We ran r2SCAN+U shifted to the HSE06 gap on Mn(HF2)2 (Fddd) and found that its onset of direct absorption at 1 per μm is 7.79 eV, its theoretical onset above band gap is 1.25 eV, its onset of direct absorption at 10 per μm is 8.16 eV, its direct absorption at 589 nm is 0.00 per μm and its efficiency of an ideal solar cell 0.5 μm thick by direct absorption is 0.0 %.
We ran r2SCAN+U shifted to the HSE06 gap on KLiCoO3 (Cmcm) and found that its theoretical onset above band gap is 0.26 eV, its onset of direct absorption at 10 per μm is 2.79 eV, its direct absorption at 589 nm is 0.64 per μm and its efficiency of an ideal solar cell 0.5 μm thick by direct absorption is 18.9 %.
We ran DFT-r2SCAN on HfPdSi (Pnma) and found that its mean Bader charge (Hf) is 1.64 e, its mean Bader charge (Pd) is -0.97 e and its mean Bader charge (Si) is -0.68 e.
When CaVNiP2 (I-4m2) is calculated with DFT-r2SCAN, the magnetisation is 0.15 T and the spin polarisation at Fermi level is 57 %.
We ran DFT-r2SCAN on SrTa4S8 (C2/m) (remark: elastically unstable) and found that its density is 5.96 g/cm³.
When SrCu6Sn6 (Immm) is calculated with DFT-r2SCAN, the volume is 18.9 Å³/atom.
We ran DFT-r2SCAN on Sc4Pt5Ag (P4/mmm) and found that its permittivity at 633 nm (ε1) is -1.7 and its permittivity at 633 nm (ε2) is 11.
We ran DFT-r2SCAN on Rb3CmV2O8 (P-3m1) and found that its distance to the next valence band of its spin is 0.07 eV.
We ran DFT-r2SCAN on Rh2Pt4Sb (C2/m) and found that its theoretical band gap with spin-orbit coupling is 0.00 eV.
When RbGdSe2 (R-3m) is calculated with r2SCAN+rVV10, the band centre from the valence band top (filled shells, Se 4p) is -1.42 eV.
When Zr2NiAl8 (P4/mmm) is calculated with DFT-r2SCAN, the bulk modulus is 115 GPa.
We ran DFT-r2SCAN on Ag3Au3Sn2 (C2/m) and found that its mean Bader charge (Ag) is 0.03 e, its mean Bader charge (Au) is -0.44 e and its mean Bader charge (Sn) is 0.61 e.
When BaCdAsF (P4/nmm) is calculated with DFT-r2SCAN, the electron mass (in the ab plane) is 0.19 m_e and the electron mass (along c) is 1.6 m_e.
When CaMnB4 (Cmmm) is calculated with DFT-r2SCAN, the states at the Fermi level is 0.12 per eV per atom.
When KTl5Br6 (C2/m) is calculated with r2SCAN+rVV10, the elastic constant (C44) is 15.7 GPa, the elastic constant (C55) is 15.8 GPa, the elastic constant (C66) is 8.9 GPa, the elastic constant (C15) is -9.5 GPa, the elastic constant (C25) is 9.6 GPa and the elastic constant (C35) is 0.1 GPa.
We ran DFT-r2SCAN on TiPd5Ag2 (I4/mmm) and found that its interband ε2 (0.5 eV) is 51, its interband ε2 (0.75 eV) is 51, its interband ε2 (1 eV) is 59, its interband ε2 (1.25 eV) is 45, its interband ε2 (1.5 eV) is 37 and its interband ε2 (2 eV) is 45.
When Ca4RuN4 (P-1) is calculated with DFT-r2SCAN, the theoretical least direct gap is 0.35 eV.
We ran DFT-r2SCAN on Li4Pt2CdZn (P-4m2) and found that its states at Fermi level with spin-orbit coupling is 0.26 per eV per atom.
When BaEuAg2 (Pmn21) is calculated with DFT-r2SCAN, the electrons per atom (filled shells, Ag 4d) is 9.8 and the band centre from the Fermi level (filled shells, Ag 4d) is -5.02 eV.
When PtHg (P4/mmm) is calculated with DFT-r2SCAN, the nearest neighbours (Pt–Hg) is 2.88 Å.
When Na6NiCl8 (Fm-3m) is calculated with DFT-HSE06, the theoretical band gap is 4.64 eV.
We ran DFT-r2SCAN on Hf3Ag2 (I4/mmm) and found that its states at the Fermi level per eV per atom of its element (Hf 5d) is 1.09 and its states at the Fermi level per eV per atom of its element (Ag 4d) is 0.039.
We ran r2SCAN+rVV10 on Cs2LiGeCl5 (Cmc2_1) and found that its field gradient Vzz (Li) is 0.127 ×10²¹ V/m², its field gradient's asymmetry (Li) is 0.15, its quadrupole coupling size (Li) is 0.123 MHz, its highest NQR line (Li) is 0.062 MHz, its field gradient Vzz (Ge) is -7.59 ×10²¹ V/m² and its field gradient's asymmetry (Ge) is 0.27.
When Ca4Ti4O11 (P1) is calculated with r2SCAN+U, the elastic constant (C45) is 9.4 GPa, the elastic constant (C46) is -3.9 GPa and the elastic constant (C56) is 0.9 GPa.